DFT results

Formula & Case & Theory & Remark & Result \\
\hline
O-precovered Ru(0001) (0.25 ML, hcp sites, 2×2) & Ru atom (in C10H9Ru; bonded to 10 C) of the adsorbed product of the step RuCp2 → C10H9Ru* + H* (RuCp2 dissociates at a C-H bond of a ring), coverage 0.99 per nm² & r²SCAN ΔSCF on r²SCAN+rVV10 geometries & not checked against measurements; the product may have lower forms; less sure for a transition metal in a compound & core-level Ru 3d5/2 binding-energy shift (relative to Ru bonded to 10 C in gaseous RuCp2, after adding the adsorbate-free surface's work function) -0.46 eV; initial-state part of the Ru 3d5/2 shift (relative to Ru bonded to 10 C in gaseous RuCp2, after adding the adsorbate-free surface's work function) 1.63 eV; final-state (screening) part of the Ru 3d5/2 shift (relative to Ru bonded to 10 C in gaseous RuCp2, after adding the adsorbate-free surface's work function) -2.09 eV \\
clean RuAl(110) & surface Ru atom (bonded to 6 Al and 4 Ru, and to Hf of the adsorbate; 0.1 Å below the adsorbate-free surface's top heavy atom) beside reacted HfCl4 (split into Cl3Hf (on Al and Ru) and Cl (on Al and Ru)), coverage 1.00 per nm² & r²SCAN ΔSCF on r²SCAN+rVV10 geometries & its lab check passed, but had no case like this; other products may be lower & core-level Ru 3d5/2 binding-energy shift (relative to the substrate's own line) 0.16 eV; initial-state part of the Ru 3d5/2 shift (relative to the substrate's own line) 0.06 eV; final-state (screening) part of the Ru 3d5/2 shift (relative to the substrate's own line) 0.10 eV \\
SiO$_2$ (amorphous, 4.1 surface OH per nm²) & Ru atom (in a molecule with no bond to the surface; bonded to 10 C) of intact adsorbed (benzene)(1,3-cyclohexadiene)ruthenium, coverage 0.69 per nm² & HSE06 ΔSCF on r²SCAN+rVV10 geometries & not checked against measurements; one small patch, and a learned potential made the glass; the surface is metastable, as it has a lower form; less sure for a transition metal in a compound & core-level Ru 3d5/2 binding-energy shift (relative to Ru bonded to 10 C in gaseous Ru(C6H6)(chd)) 0.19 eV \\
silicon (100) surface in the 2×1 reconstruction with one hydrogen atom bonded to each dimer atom & Ru atom (in C5H5Ru; bonded to 5 C, and to 3 Si of the surface) of the adsorbed product of the step Si-H* + RuCp2 → Si-Ru(C5H5)* + CpH, coverage 0.85 per nm² & PBEsol ΔSCF on r²SCAN+rVV10 geometries & not checked against measurements; the product may have lower forms; less sure, as electrons probably drifted into a level that the hole pulls down; less sure for a transition metal in a compound & core-level Ru 3d5/2 binding-energy shift (relative to Ru bonded to 10 C in gaseous RuCp2) -1.07 eV \\
hydroxylated monoclinic HfO2(-111), with 2.3 terminal OH and 2.3 bridging OH per nm² & Ru atom (bonded to 10 C) of intact adsorbed RuCp2, coverage 0.76 per nm² & HSE06 ΔSCF on r²SCAN+rVV10 geometries & not checked against measurements; less sure for a transition metal in a compound & core-level Ru 3d5/2 binding-energy shift (relative to Ru bonded to 10 C in gaseous RuCp2) -0.28 eV \\
Ir(111) slab with a p(2×2) array of O adatoms in threefold fcc positions (¼ monolayer) & Ru atom (bonded to H and 10 C) of intact adsorbed RuCp2, coverage 0.98 per nm² & RPBE ΔSCF on r²SCAN+rVV10 geometries & not checked against measurements; partly dissociated, with a bond stretched by over 18%; less sure for a transition metal in a compound & core-level Ru 3d5/2 binding-energy shift (relative to Ru bonded to 10 C in gaseous RuCp2, after adding the adsorbate-free surface's work function) 0.58 eV \\
pristine rhodium (111) substrate & Ru atom (in C8H10O2Ru; bonded to 6 C, and to Rh of the surface) of the adsorbed product of the step Ru(dmbd)(CO)3 → Ru(dmbd)(CO)2* + CO* (dmbd = 2,3-dimethylbutadiene), coverage 1.01 per nm² & PBEsol ΔSCF on r²SCAN+rVV10 geometries & not checked against measurements; the product may have lower forms; less sure for a transition metal in a compound & core-level Ru 3d5/2 binding-energy shift (relative to Ru bonded to 7 C in gaseous Ru(dmbd)(CO)3, after adding the adsorbate-free surface's work function) -1.91 eV \\
gaseous ruthenium tetroxide (RuO4) & Ru atom (bonded to 4 O), isolated molecule & HSE06 ΔSCF on r²SCAN+rVV10 geometries & its lab check passed, but lacked some of these elements; functionals disagree widely; less sure for a transition metal in a compound & core-level Ru 3d5/2 binding-energy shift (relative to Ru bonded to 10 C in gaseous RuCp2) 10.45 eV \\
clean TiN(100) & Ru atom (bonded to 7 C) of intact adsorbed tricarbonyl(2,3-dimethylbutadiene)ruthenium, coverage 0.86 per nm² & r²SCAN ΔSCF on r²SCAN+rVV10 geometries & not checked against measurements; less sure for a transition metal in a compound & core-level Ru 3d5/2 binding-energy shift (relative to Ru bonded to 7 C in gaseous Ru(dmbd)(CO)3, after adding the adsorbate-free surface's work function) -3.28 eV; initial-state part of the Ru 3d5/2 shift (relative to Ru bonded to 7 C in gaseous Ru(dmbd)(CO)3, after adding the adsorbate-free surface's work function) -1.15 eV; final-state (screening) part of the Ru 3d5/2 shift (relative to Ru bonded to 7 C in gaseous Ru(dmbd)(CO)3, after adding the adsorbate-free surface's work function) -2.13 eV \\